Calculated properties

Formula	Space group	Case	Functional	Remark	Result
single Se atom on free-standing single-layer 1H-WS2 with a monovacancy in the upper S plane	-	at the transition state for passing through	r2SCAN+rVV10	bonds of the sheet break open; the guest pulls one of the sheet's atoms from its place; within the noise	harmonic wavenumber of the guest with the sheet held still (3rd highest mode, negative if imaginary) -97 cm-1
TiN	Fm-3m	open step along [11-2] on the N-ended (111) surface, unreconstructed, one layer high, from the vicinal (153) surface with terraces 4.5 Å wide, lowest-energy edge termination in PBEsol at midway chemical potentials, whose least coordinated atom is N with 3 neighbours, with 1 fewer N atom per period than the crystal and its terraces would have	LDA on rescaled PBEsol geometries	the same calculation in r2SCAN+rVV10 missed its lab check; the unreconstructed terrace may be unstable against steps	step formation energy per period (chemical potentials midway between the pure elements' limits) -1194 meV; step formation energy per length (chemical potentials midway between the pure elements' limits) -233.1 meV/Å; step formation energy per period (Ti-rich, at pure Ti's chemical potential) -3372 meV; step formation energy per period (N-rich, at pure N's chemical potential) 984 meV